With RPBE, we obtain for RbKSn4 in F-43m (compare: mixture) a RPBE band gap of 0.00 eV.